Calculated properties

Sc-doped β-Ga2O3 (C2/m, 1.67% of Ga sites substituted, 6.3×10²⁰ cm⁻³), ordered array of neutral impurities, 6 nearest-neighbor O, pure host's r2SCAN lattice, spin-orbit coupling neglected by r2SCAN (remark: not checked against measurements) => impurity scattering potential for electrons (rms matrix element times cell volume) at q = 0.56 Å⁻¹ and 0.92 eV from the conduction band edge 37 eV Å³
Mo [Im-3m], CTB on (112), 2% biaxial tensile strain in the plane by r2SCAN (remark: rough) => excess volume per unit fault area, ΔV/A 0.07 angstrom
NH3⁺ + SiF + 2e⁻ fragmentation channel of gas-phase SiF(NH3) under electron impact by CCSD(T)//ωB97X-D3(BJ) (remark: not checked against measurements) => thermochemical threshold at 0 K 10.86 eV
H-terminated 4H-SiC(000-1), reaction SiH2Cl2(g) + H* → SiH2Cl* + HCl(g) (exchange with a surface group; the two bonds swap partners) at a surface C atom, calculated in a cell of 0.98 square nanometers by rev-vdW-DF2//r2SCAN+rVV10 (remark: not checked against measurements) => energy barrier relative to the adsorbed reactants 2.40 eV, energy of the activated complex with the isolated reactants taken as zero 2.10 eV, activation barrier for the reverse reaction, starting from the adsorbed products 1.93 eV, effective barrier with desorption included (largest climb from any state to a later one along the reaction path) 2.40 eV
wurtzite-type Al0.75Sc0.25N with zinc substituted on 4.17% and silicon on 4.17% of the cation sites, fully relaxed, single Al32Sc12Si2Zn2N48 SQS by r2SCAN+rVV10 => mean Born effective charge of zinc at right angles to the c axis 1.79 e, average cc component of the Born effective charge tensor of Zn 1.91 e, mean Born effective charge of nitrogen at right angles to the c axis -2.70 e, average cc component of the Born effective charge tensor of N -2.86 e
clean (110) surface of tungsten, bis(cyclopentadienyl)dimethylhafnium adsorbed on a full inhibitor layer of acetic acid (bound by AcOH → C2H3O2* + ½ H2; 7.4 per nm²), less one molecule per cell,, in-plane cell area 1.48 nm², pressure of the gas 10 Pa by transition-state theory on rev-vdW-DF2//r2SCAN+rVV10 (remark: not checked against measurements; with estimated vibrations) => base-10 logarithm of the equilibrium fractional coverage of the intact adsorbate at 250 °C, without reactions -10.9
SiO2 in the amorphous state, reaction Si-O + HCl → Si-Cl + H-O of one molecule with one Si-O bond, site selected as typical, Si–O distance 1.62 Å, first shell of 4 O for the attacked Si and 2 Si for the leaving O, Si–O–Si = 140° by r2SCAN+rVV10 (remark: a learned potential made the glass) => zero-point shift in the energy of the molecular precursor state at the bond (free gas and empty glass as reference) 0.03 eV
pristine iridium (111) substrate, surface Ir atom (bonded to 9 Ir, and to C of the adsorbate; 0.1 Å above the adsorbate-free surface's top heavy atom; one of 2 alike) beside intact adsorbed benzene, surface coverage 0.98 nm⁻² by r2SCAN+rVV10 => shortest Ir–Ir bond length 2.71 angstrom, longest Ir–Ir bond 2.76 angstrom, surface–adsorbate Ir–C bond length 2.19 angstrom
β-Si3N4(0001) with 6.0 NH2 and 6.0 NH per nm², band of the Si-N stretch of NH2 bonded to Si (mixed with the motion of the slab's own bonds; one mode per cell) at the reacting site after the step N-H* + Hf(NMe2)4 → N-Hf(NMe2)3* + HNMe2, 1.5 nm² cell by PBEsol (remark: such values missed their lab check in r2SCAN+rVV10; the product may have lower forms) => band position (harmonic approximation) 847 1/cm
native oxide of tungsten, modeled as amorphous WO3 with 4.1 OH per nm², H2O adsorbed on a full inhibitor layer of acetic acid (bound by AcOH + OH* → C2H3O2* + H2O; 3.4 per nm²), in-plane cell area 1.46 nm², pressure of the gas 10 Pa by transition-state theory on r2SCAN+rVV10 (remark: this method missed its lab check on layers' densities and losses; one patch of a glass that a learned potential made) => base-10 logarithm of the equilibrium fractional coverage of the intact adsorbate at 250 °C, without reactions -4.4
amorphous In-Ga-Zn-O (In:Ga:Zn = 1:1:4), Zn atom (bonded to 4 O; 4.00 Å from the defect) at an O vacancy holding one H (charge -1; as H on metal; the missing O was bonded to 1 In and 3 Zn; nearest metals Ga at 1.5 Å, In at 1.8 Å, Zn at 2.5 Å, Zn at 2.6 Å and Zn at 3.3 Å) by LAK on r2SCAN geometries (remark: such values missed their lab check; a learned potential made the glass; metals trap two of the electrons, and in HSE06 such forms are almost never as stable as charge +1) => electric quadrupole interaction constant C_Q(⁶⁷Zn) 16.0 MHz
a free-standing (101) film of 6 cation layers cut from tetragonal (P42/nmc) HfO2, indexed on a 3.6 × 3.6 × 5.2 Å cell, bare, doped with 1 Zr for Hf per 45 Å² cell, dopants in the second cation layer by one-shot HSE06 on r2SCAN+rVV10 orbitals and geometries (remark: not checked against measurements; the doped film is only metastable; the k-mesh can miss a band edge) => ionisation potential of the dopant-side surface 7.91 eV, E_vac − E_VBM at the far surface 7.90 eV, depth of the conduction band minimum below the vacuum level of the face near the dopants 2.05 eV, electron affinity of the far surface 2.05 eV, calculated energy gap (counting any surface states) 5.86 eV